DFT results

formula, symmetry, case, method, remark, result
a-In-Zn-O (cation ratio In:Zn = 2:1), -, "Zn atom (bonded to 4 O; 3.14 Å from the defect) at interstitial H (charge -1; as H on metal; nearest metals Zn at 2.0 Å, In at 2.0 Å, Zn at 2.0 Å, Zn at 2.3 Å and Zn at 3.1 Å)", r²SCAN, "such values missed their lab check; a learned potential made the glass; it may ionize in a larger cell; usually not the lowest form at this charge; the sign means little, as η is near 1", C_Q(⁶⁷Zn) 10.3 MHz; asymmetry parameter η of the electric field gradient tensor 0.90
monoclinic zirconia, P21/c, "As substituting for O (As_O), O site, CN = 3 (Zr), d_avg = 2.09 Å, M = 0 μB (q = +1), 1 μB (q = 0), metastable at q = +1", HSE, it has rearranged away from the named sites; one charge is never the lowest (negative U), mass-weighted displacement ΔQ between charge states +1 and 0 4.81 amu^½ Å; peak atomic displacement for the +1/0 charge-state pair 0.45 Å
Ir, Fm-3m, "randomly placed Br atoms on Ir sites, 2.9 per 100 lattice sites, atoms at rest, averaged over directions", r2SCAN + Kubo-Greenwood on PBEsol geometries, -, residual (zero-temperature) resistivity 14.8 μΩ-cm; residual resistivity per unit defect concentration 5.1 μΩ cm per % of sites
Hf(NMe2)4 adsorbed on a free monolayer of MoSe2, -, molecularly adsorbed at 0.66 per nm², RPBE-D3//r2SCAN+rVV10, not checked against measurements, adsorption energy E_ads (negative = exothermic) -0.86 eV
bare rutile GeO2(110), -, "ordered monolayer of the phosphonic acid C18H39O3P (R-PO(OH)2 → RPO3H* + H*, R = octadecyl, H* on a surface anion), 1-molecule cell, 2.8 molecules/nm²", r2SCAN+rVV10 on rev-vdW-DF2 geometries, this kind of calculation missed its lab check; sensitive to the slab's thickness; such changes were mostly too negative, "change in work function after coating, taken as the vacuum-level step with band bending neglected -2.43 eV"
a-In-Zn-O (cation ratio In:Zn = 1:5), -, "O atom (bonded to 4 Zn; 3.52 Å from the defect) at interstitial H (charge -1; as a hydroxyl; nearest metals Zn at 2.2 Å, Zn at 2.3 Å, Zn at 2.4 Å, Zn at 2.4 Å and Zn at 2.5 Å)", r²SCAN, "such values missed their lab check; a learned potential made the glass; metals trap two of the electrons, and in HSE06 such forms are almost never as stable as charge +1; includes a lasting rearrangement of the glass", electric quadrupole coupling constant C_Q of the O-17 nucleus 2.23 MHz; asymmetry parameter η of the electric field gradient tensor 0.43
wurtzite AlN, P63mc, "Mg on Al's site next to a vacancy of Al, charge 0, spin 1, about Cs symmetry, nucleus: Mg with 4 N at 2.01 to 2.06 Å, part of the defect, 3.11 Å from the atom with the most spin", DD-PBE0 on HSE06 geometries, the ground state is unsure; may be spin-contaminated; the isotropic part lacks core polarization, ²⁵Mg isotropic hyperfine coupling constant -1.77 MHz; axial component b of the ²⁵Mg hyperfine tensor (A∥ = A_iso + 2b) 0.24 MHz
clean NiSi(010) surface (indexed in Pnma with b as the shortest axis), -, "surface Ni atom (bonded to 4 Si, and to N of the adsorbate; 0.4 Å above the adsorbate-free surface's top heavy atom) beside intact adsorbed HfCp(NMe2)3, surface coverage 0.44 nm⁻²", r2SCAN+rVV10, "the thin slab distorts; the surface is metastable, as it has a lower form", shortest Ni-Si bond distance 2.34 Å; longest Ni–Si bond length 2.39 Å; d(Ni–N_ads) 2.08 Å
"SiH3CH3(ads) → SiH2CH3(ads) + H(ads) on Si-terminated Mo3Si(110), PF3-precovered at 3.7 nm⁻²", -, slab cell with a surface area of 1.35 nm², harmonic transition-state theory on r2SCAN+rVV10//rev-vdW-DF2, "the same calculation in rev-vdW-DF2 missed its lab check on clean surfaces' barriers; the saddle has no imaginary mode on a rigid slab; the layer rearranges into a higher form than its reference, and a lower one may exist", "base-10 logarithm of the reaction probability per incident gas molecule at 300 °C, if not blocked by the layer 0.0"
hexagonal La2O3, P-3m1, "Y on La's site next to interstitial O, in its lowest form at each charge", HSE, not checked against measurements, "ε(0/-2) − E_VBM at ΔV/V = -1.5% (hydrostatic) 2.379 eV; ε(0/-2) − E_VBM at ΔV/V = +1.5% (hydrostatic) 2.262 eV; defect level E(0/-2) − Ev, (001) biaxial strain of -2% 2.357 eV; defect level E(0/-2) − Ev, (001) biaxial strain of +2% 2.167 eV; CTL (0/-2) from the valence band edge at -1% strain, [100] uniaxial loading, most favourable orientation 2.299 eV; CTL (0/-2) from the valence band edge at +1% strain, [100] uniaxial loading, most favourable orientation 2.310 eV"
gas-phase dissociative electron attachment e⁻ + NbPhCl4 → NbPhCl3⁻ + Cl, -, -, r2SCAN-D4//ωB97X-D3(BJ), not checked against measurements, 0 K thermochemical threshold energy 1.14 eV
dissociation of SiIOCH3* into SiOCH3* and I* on the Si-terminated HfSi(210) surface (lattice parameters b < c < a), -, -, rev-vdW-DF2, -, "stretched Si-I bond length in the TS geometry (bond breaking) 3.48 Å; abs(ν_imag) at the TS, rigid slab 64 cm⁻¹; net atomic Bader charges summed over the adsorbate in the transition state -0.81 e; E_ZPE(TS) − E_ZPE(IS) -0.01 eV"
CH3N(CH3)CH2CHN(CH3)CH3* dissociation into CH3N(CH3)CH2CH* and N(CH3)2* on the Co/Si-terminated CoSi2(110) surface, -, -, harmonic transition-state theory on r2SCAN+rVV10//rev-vdW-DF2, the same calculation in rev-vdW-DF2 missed its lab check on barriers, "log10 of the rate constant of the forward reaction in s⁻¹ at 200 °C 4.0; log10 of the rate constant of the forward reaction in s⁻¹ at 300 °C 5.7; log10 of the rate constant of the forward reaction in s⁻¹ at 400 °C 6.9; lg(k_rev/s⁻¹) at 300 °C, site-normalised, unit coverages -4.2"
4H-SiC, P63mc, "S on C's site next to vanadium (V, which isn't a vacancy) on Si's site, 4H polytype, charge +2, spin 1/2, on the quasi-cubic site of C and the quasi-cubic site of Si, about Cs symmetry, nucleus: C with 3 Si at 1.87 to 1.92 Å and 1 V at 1.88 Å, 1.88 Å from the atom with the most spin", DD-PBE0 on HSE06 geometries, -, A_iso(¹³C) -15.1 MHz; axial component b of the carbon-13 hyperfine tensor (A∥ = a + 2b) -1.96 MHz; spin-up minus spin-down electron count in the atom's Voronoi cell -0.043 electrons
pristine α-Al2O3(1-102), -, "etch step *OH + *OH → *O + H2O(g) (H2O forming from OH and a neighbouring OH; once the site has reacted with 2 HBr), A_cell = 1.22 nm²", HSE06-D3(BJ)//r2SCAN+rVV10, not checked against measurements; a higher saddle may lie on the way; includes a rearrangement after desorption; the initial surface may have a lower form, "overall reaction barrier, taken as the greatest climb from any state to a later one on the energy profile including desorption 2.84 eV"
Al2SbAs, P-4m2, "Y substituting for Al (Y_Al), ordered alloy", HSE, -, only stable charge state 0.00 e
"HCHO(ads) → CH2(ads) + O(ads) on Ru(0001) with 1.3 nm⁻² of preadsorbed 1,5-cyclooctadiene", -, "1.59 nm² cell, cod: 1,5-cyclooctadiene", rev-vdW-DF2, not checked against measurements, ΔE_rxn (species adsorbed separately) -1.02 eV
a-Ga-Zn-O (cation ratio Ga:Zn = 1:5), -, "Zn atom (bonded to 4 O; 3.56 Å from the defect) at interstitial H (charge +1; as a hydroxyl; nearest metals Zn at 2.3 Å, Zn at 2.4 Å, Zn at 2.4 Å, Ga at 2.6 Å and Zn at 3.1 Å)", HSE06 on r2SCAN geometries, such values missed their lab check; a learned potential made the glass; includes a lasting rearrangement of the glass, C_Q(⁶⁷Zn) 23.8 MHz
Zn4SeS3, P-43m, "Sc substituting for Zn (Sc_Zn), ordered alloy", r2SCAN with HSE06 band edges + a polaron self-interaction correction, less sure for a partly filled d or f shell; the host's gap may be too narrow; this method missed its lab check, (0/+1) defect level above the top of the valence band 2.53 eV; (0/+1) defect level below the bottom of the conduction band 0.50 eV
non-crystalline In–Ga–Zn oxide with [In]:[Ga]:[Zn] = 5:1:6, -, "In atom (bonded to 5 O; 2.85 Å from the defect) at interstitial H (charge +1; as a hydroxyl; nearest metals Ga at 2.6 Å, In at 2.7 Å, In at 2.8 Å, In at 2.9 Å and Zn at 3.3 Å)", r²SCAN, "not checked against measurements; a learned potential made the glass; without the cell's charged background, about 0.2 eV higher per unit of positive charge; with the core hole its sign may differ", "initial-state chemical shift of the In 1s binding energy from its mean in the defect-free film 0.50 eV; In 1s binding energy shift in the initial-state approximation, relative to the same atom without the defect 0.39 eV"
β-Ga2O3, C2/m, "S on O's site next to a vacancy of O, on the O site with 3 Ga neighbours at a mean 1.91 Å and the O site with 3 Ga neighbours at a mean 1.91 Å, net spin 1 μB at charge +1 and 0 μB at charge 0, in a metastable form at charge 0", r2SCAN + one-dimensional multiphonon theory with HSE06 coupling, "one charge is never the lowest (negative U); near or past the s-wave limit, so it only shows fast capture; such values missed their lab check badly, and real capture can be far faster", "direct multiphonon-emission cross section for conduction-band electron capture at 300 K, q = +1 2.9e-12 cm²"
the aqueous cleavage of the B-O bond of B(OH)2-OSi(OH)3 (a cluster model of borosilicate glass) by F⁻, -, "2 further explicit waters, etchant at 1 mol/L, associative path", LC-ωPBE-D3(BJ)/SMD//B3LYP-D4, this method missed its lab check; the change with temperature is unreliable, log10 of the pseudo-first-order Eyring rate constant per bond in s⁻¹ at 80 °C and 1 mol/L etchant 1.1
a-Ga-Zn-O (cation ratio Ga:Zn = 2:1), -, "O atom (bonded to 2 Ga and 1 Zn; 2.45 Å from the defect) at an O vacancy with one H 2.2 Å away (charge -1; as H on metal; the missing O was bonded to 2 Ga and 1 Zn; the metals nearest to the vacant site are Ga at 1.2 Å, Zn at 1.9 Å, Ga at 2.4 Å, Ga at 2.7 Å and Zn at 3.1 Å)", r²SCAN, such values missed their lab check; a learned potential made the glass; metals trap two of the electrons, electric quadrupole coupling constant C_Q of the O-17 nucleus 3.96 MHz; asymmetry parameter η of the electric field gradient tensor 0.75
diamond cubic silicon, -, "C–Zn defect pair (C_i–Zn_Si), total magnetic moment 1 μB for q = +1 and 0 μB for q = 0", HSE, it has rearranged away from the named sites; the same atoms are lower as another defect; such energies were too low in their lab check, "photon energy of vertical emission on electron capture at charge +1, if radiative 0.51 eV; E_abs for electron photoemission to the conduction band from q = 0 (vertical) 1.05 eV; vertical emission energy for recombination of a valence band hole with the defect in charge state 0 0.09 eV; vertical excitation energy from the VBM to the defect level, initial charge state +1 0.63 eV"